DFT results

Q: What does PBEsol give for the (110) surface of V-Pd-Ag compound VPd2Ag in P4/mmm (film 3.9 angstroms in thickness)?
A: The vacuum work function is 4.70 eV.

Task: estimate the mBEEF result for LaScNi4 in F-43m.
Answer: DOS within ~0.4 eV of E_F 0.647 states/eV per atom

Q: What does HSE06+D3(BJ) give for arsenic at the selenium position (As_{Se}) (site 3 of 3) in TiZr2Se3Te3 in P3m1 (1/12 substitution)?
A: The DOS within ~0.4 eV of E_F is 0.166 states/eV per atom.

Q: What does HSE06 give for the (001) surface of GeSi5 in P2/c (H-capped slab of thickness 12.3 Å)?
A: The IP is 5.39 eV.

Task: estimate the HSE06 result for hafnium at the niobium position (Hf_{Nb}) in potassium niobium oxide (KNbO3) in P4mm (1/6 substitution) (remark: doubtful: it includes the strain energy of another functional's geometry).
Answer: energy of substitution 0.76 eV

Q: What does SOGGA give for ordered PtS1.5Te0.5 in Pm?
A: The DOS within ~0.4 eV of E_F is 0.215 states/eV per atom.

Task: estimate the rVV10 result for a neutral Se-on-Te antisite (site 3 of 6) in Mo4SSeTe6 in Cm (24-atom cell, from the pure elements).
Answer: ΔE_f -0.60 eV

Q: What does AM05 give for a neutral missing silver atom (V_{Ag}) (site 2 of 2) in Pd-Au-Ag compound PdAuAg6 in P-6m2 (24-atom host supercell)?
A: The DOS within ~0.4 eV of E_F is 0.294 states/eV per atom.

Q: What does r2SCAN give for radium lutetium molybdenum oxide (Ra2LuMoO6) in Fm-3m?
A: The E_form is -3.00 eV/atom.

Q: What does HSE06 give for a neutral missing selenium atom (V_{Se}) (site 5 of 7) in ordered ZnS0.125Se0.875 in R3m (48-atom host supercell)?
A: The average displacement of first-nearest-neighbor atoms away from the defect site is -0.290 angstrom and the largest atomic shift in the host crystal is 0.604 angstrom.

Q: What does TASK give for the (110) surface of Pt-Ag compound Pt3Ag2 in I4/mmm (film 3.9 angstroms in thickness) (remark: doubtful)?
A: The DOS within ~0.2 eV of E_F is 0.974 states/eV per atom.

Q: What does r2SCAN+D3(BJ)-ATM give for the (10-10) surface of Y-Cu-Al compound Y3CuAl5 in P-62m (film 12.0 angstroms in thickness)?
A: The γ_surf is 1.51 J/m^2.

Task: estimate the LDA result for silver zinc aluminum telluride (AgZn2AlTe4) in I-42m.
Answer: calculated largest eigenvalue gap in the neighborhood of the Fermi level 0.870 eV and calculated highest occupied to lowest unoccupied eigenvalue gap 0.870 eV

Q: What does r2SCAN give for the (100) surface of Rh-Co compound RhCo in I41/amd (film 5.4 angstroms in thickness) (remark: doubtful)?
A: The γ_surf is 2.36 J/m^2.

Q: What does SevenNet-0 (machine-learned potential) give for palladium platinum fluoride (PdPtF8) in Imm2?
A: The mean atomic volume is 13.9 Å^3/atom.

Q: What does PBEsol give for the Ir-Sn compound IrSn4 in P4/nbm?
A: The bulk elastic modulus is 83 GPa.